compound, space group, functional, result
BaSrAgZn, "F4̄3m, #216", r2SCAN, bare Drude plasma energy 4.27 eV; lowest-energy plasmon 6.87 eV; localised surface plasmon Q factor (−ε1/ε2) for 633 nm light 0.35; solar absorptance of an opaque sample 40 %; daylight transmission at 10 nm thickness 48 %; mean imaginary dielectric constant ε₂ due to interband transitions at wavelengths of 800 to 2500 nm 22
La₂RhIrSn₄, "Amm2, #38", r2SCAN, "bare Drude plasma energy 4.28 eV; minimum principal-axis bare plasma energy ħω_p,min 2.34 eV; lowest-energy plasmon 13.50 eV; solar absorptance of an opaque sample 48 %; daylight transmission at 10 nm thickness 33 %; hyperbolic bandwidth 0.00 eV"
Sc₄SbTe₄, "C2/m, #12", r²SCAN+rVV10, "bare Drude plasma energy 2.76 eV; minimum principal-axis bare plasma energy ħω_p,min 2.37 eV; lowest-energy plasmon 16.33 eV; solar absorptance of an opaque sample 64 %; daylight transmission at 10 nm thickness 38 %; hyperbolic bandwidth 0.00 eV"
Ce₂N₂H, "P3̄m1, #164", r2SCAN, "bare Drude plasma energy 0.58 eV; minimum principal-axis bare plasma energy ħω_p,min 0.41 eV; lowest-energy plasmon 12.87 eV; solar absorptance of an opaque sample 72 %; daylight transmission at 10 nm thickness 51 %; hyperbolic bandwidth 0.00 eV"
Rh2Au2Zn3, R-3m, r2SCAN, "bare Drude plasma energy 5.30 eV; minimum principal-axis bare plasma energy ħω_p,min 5.20 eV; localised surface plasmon Q factor (−ε1/ε2) for 633 nm light 0.24; solar absorptance of an opaque sample 39 %; daylight transmission at 10 nm thickness 23 %; hyperbolic bandwidth 0.00 eV"
AgGaSn₂, "P4/mmm, #123", r2SCAN, "bare Drude plasma energy 8.49 eV; minimum principal-axis bare plasma energy ħω_p,min 6.63 eV; lowest-energy plasmon 12.89 eV; localised surface plasmon Q factor (−ε1/ε2) for 633 nm light 0.92; solar absorptance of an opaque sample 17 %; daylight transmission at 10 nm thickness 11 %"
Ag₇Zn₅, "C2/m, #12", r2SCAN, "bare Drude plasma energy 7.42 eV; minimum principal-axis bare plasma energy ħω_p,min 7.04 eV; localised surface plasmon Q factor (−ε1/ε2) for 633 nm light 1.9; solar absorptance of an opaque sample 17 %; daylight transmission at 10 nm thickness 32 %; hyperbolic bandwidth 0.00 eV"
ZrRh₃Si₂, "C2/m, #12", r2SCAN, "bare Drude plasma energy 2.64 eV; minimum principal-axis bare plasma energy ħω_p,min 1.83 eV; lowest-energy plasmon 20.40 eV; solar absorptance of an opaque sample 45 %; daylight transmission at 10 nm thickness 21 %; hyperbolic bandwidth 0.00 eV"
Y₃Ni₈Al, "R3m, #160", r2SCAN, "bare Drude plasma energy 2.59 eV; minimum principal-axis bare plasma energy ħω_p,min 2.25 eV; lowest-energy plasmon 14.16 eV; localised surface plasmon Q factor (−ε1/ε2) for 633 nm light 0.22; solar absorptance of an opaque sample 39 %; daylight transmission at 10 nm thickness 24 %"
Th₈Al₄H₁₁, "P4̄2m, #111", r2SCAN, bare Drude plasma energy 1.38 eV; lowest-energy plasmon 14.75 eV; localised surface plasmon Q factor (−ε1/ε2) for 633 nm light 0.27; solar absorptance of an opaque sample 39 %; daylight transmission at 10 nm thickness 24 %; hyperbolic bandwidth 0.00 eV
Ni₂ZnGa, "P4/mmm, #123", r2SCAN, "bare Drude plasma energy 6.56 eV; minimum principal-axis bare plasma energy ħω_p,min 6.26 eV; lowest-energy plasmon 14.72 eV; localised surface plasmon Q factor (−ε1/ε2) for 633 nm light 0.43; solar absorptance of an opaque sample 37 %; daylight transmission at 10 nm thickness 41 %"
Y₄CuIn, "P2₁/m, #11", r2SCAN, "bare Drude plasma energy 1.72 eV; minimum principal-axis bare plasma energy ħω_p,min 1.54 eV; lowest-energy plasmon 11.98 eV; localised surface plasmon Q factor (−ε1/ε2) for 633 nm light 0.11; solar absorptance of an opaque sample 45 %; daylight transmission at 10 nm thickness 30 %"
NdMg2Ag, Fm-3m, r2SCAN, bare Drude plasma energy 2.76 eV; lowest-energy plasmon 10.75 eV; solar absorptance of an opaque sample 47 %; daylight transmission at 10 nm thickness 27 %; mean imaginary dielectric constant ε₂ due to interband transitions at wavelengths of 800 to 2500 nm 29
Sc₃Fe₇B₂, "R3̄m, #166", r2SCAN, "bare Drude plasma energy 2.80 eV; minimum principal-axis bare plasma energy ħω_p,min 2.32 eV; lowest-energy plasmon 9.56 eV; localised surface plasmon Q factor (−ε1/ε2) for 633 nm light 0.17; solar absorptance of an opaque sample 41 %; daylight transmission at 10 nm thickness 24 %"
Ta₄InC₂S, "P6̄m2, #187", r2SCAN, "bare Drude plasma energy 4.76 eV; minimum principal-axis bare plasma energy ħω_p,min 2.40 eV; lowest-energy plasmon 21.72 eV; localised surface plasmon Q factor (−ε1/ε2) for 633 nm light 0.32; solar absorptance of an opaque sample 40 %; daylight transmission at 10 nm thickness 31 %"
Y₅SnTe₅, "C2/m, #12", r²SCAN+rVV10, "bare Drude plasma energy 2.68 eV; minimum principal-axis bare plasma energy ħω_p,min 2.45 eV; lowest-energy plasmon 0.89 eV; transparency bandwidth above the plasmon resonance 0.22 eV; solar absorptance of an opaque sample 68 %; daylight transmission at 10 nm thickness 51 %"
La₃Ag₂Al₇, "R3̄m, #166", r2SCAN, "bare Drude plasma energy 3.38 eV; minimum principal-axis bare plasma energy ħω_p,min 2.88 eV; lowest-energy plasmon 12.80 eV; localised surface plasmon Q factor (−ε1/ε2) for 633 nm light 0.09; solar absorptance of an opaque sample 39 %; daylight transmission at 10 nm thickness 15 %"
TaNi₂P, "Pnma, #62", r2SCAN, "bare Drude plasma energy 1.65 eV; minimum principal-axis bare plasma energy ħω_p,min 1.56 eV; lowest-energy plasmon 21.82 eV; solar absorptance of an opaque sample 44 %; daylight transmission at 10 nm thickness 19 %; hyperbolic bandwidth 0.00 eV"
LiCoGa₅, "P4/mmm, #123", r2SCAN, "bare Drude plasma energy 5.66 eV; minimum principal-axis bare plasma energy ħω_p,min 5.60 eV; lowest-energy plasmon 14.56 eV; localised surface plasmon Q factor (−ε1/ε2) for 633 nm light 0.19; solar absorptance of an opaque sample 35 %; daylight transmission at 10 nm thickness 16 %"
Ba₃ScTe₂O₉, "P3̄m1, #164", r2SCAN, "bare Drude plasma energy 2.02 eV; minimum principal-axis bare plasma energy ħω_p,min 1.24 eV; lowest-energy plasmon 0.96 eV; onset of interband transitions 1.59 eV; transparency bandwidth above the plasmon resonance 0.63 eV; solar absorptance of an opaque sample 80 %"
Mg₈Au₂Ge, "Immm, #71", r2SCAN, "bare Drude plasma energy 4.80 eV; minimum principal-axis bare plasma energy ħω_p,min 4.43 eV; lowest-energy plasmon 12.29 eV; solar absorptance of an opaque sample 34 %; daylight transmission at 10 nm thickness 13 %; hyperbolic bandwidth 0.00 eV"
Hf₁₀Ga₃Sb₃, "P6̄2m, #189", r2SCAN, "bare Drude plasma energy 2.66 eV; minimum principal-axis bare plasma energy ħω_p,min 2.25 eV; lowest-energy plasmon 18.09 eV; solar absorptance of an opaque sample 47 %; daylight transmission at 10 nm thickness 23 %; hyperbolic bandwidth 0.00 eV"
Ag₂ZnBi, "P4/mmm, #123", r2SCAN, "bare Drude plasma energy 6.92 eV; minimum principal-axis bare plasma energy ħω_p,min 6.60 eV; lowest-energy plasmon 11.67 eV; localised surface plasmon Q factor (−ε1/ε2) for 633 nm light 0.70; solar absorptance of an opaque sample 24 %; daylight transmission at 10 nm thickness 16 %"
WNi3, Pmmn, r2SCAN, "bare Drude plasma energy 3.93 eV; minimum principal-axis bare plasma energy ħω_p,min 2.70 eV; lowest-energy plasmon 15.96 eV; solar absorptance of an opaque sample 39 %; daylight transmission at 10 nm thickness 10 %; hyperbolic bandwidth 0.00 eV"